crystal	space group	case	method	E_f [eV]
IrTi2O5	C2/m, No. 12	neutral V_{Ti} center (site 1 of 2), relative to the pure elements, supercell of 48 atoms	PBEsol	3.15
Ga2WHf2	P4/mbm, No. 127	neutral Hf_{Ga} center, relative to the pure elements, supercell of 30 atoms	r2SCAN	3.63